crystal; system; method; remark; result
V_Si near the SiO2/Si0.75Ge0.25(110) interface (Si0.75Ge0.25 pseudomorphic to Si); 2.9 Å into the Si0.75Ge0.25 from interface 1, at a site bonded to 2 Ge + 2 Si; HSE06; "one site in one model; the carrier is trapped on other atoms nearby; this method missed its lab check"; isotropic hyperfine coupling constant A_iso of the 29Si nucleus with the most spin density, charge state -1 -270.0 MHz
H interstitial close to the Si(001)/HfSiO4 interface; 0.1 Å into the Si from interface 1, the upper (001) face of Si against HfSiO4, bonded to 1 O at charge +1, bonded to 1 Si at charge -1; HSE06; "one site in one model; its rebonding leaves an atom further out short of a bond; this method missed its lab check"; isotropic hyperfine coupling constant A_iso of the 29Si nucleus with the most spin density, charge state 0 -225.0 MHz
N vacancy plus O close to the interface between Si3N4 and a polar face of GaN; 1.4 Å into the amorphous Si3N4 from interface 2, the N face, (000-1), of GaN against Si3N4; HSE06; "one site in one model; this method missed its lab check"; isotropic hyperfine coupling constant A_iso of the 29Si nucleus with the most spin density, charge state 0 -904.7 MHz
N on Si's site with added H near the interface of nitrided SiO2 on Si(001); 2.6 Å into the Si from interface 1; HSE06; "one site in one model; the passivant doesn't stay bonded at the defect; this method missed its lab check"; isotropic hyperfine coupling constant A_iso of the 29Si nucleus with the most spin density, charge state +1 -245.1 MHz
silicon vacancy close to the Si(001)/Si2N2O interface; 0.9 Å into the Si from interface 2, at a site bonded to 1 N + 1 O + 2 Si; HSE06; "one site in one model; the carrier is trapped on other atoms nearby; this method missed its lab check"; isotropic hyperfine coupling constant A_iso of the 29Si nucleus with the most spin density, charge state -1 -439.6 MHz
B on Si's site with added H near the interface of Si3N4 on Si(001); 9.3 Å into the Si from interface 1; HSE06; "one site in one model; this method missed its lab check"; isotropic hyperfine coupling constant A_iso of the 29Si nucleus with the most spin density, charge state -1 -168.1 MHz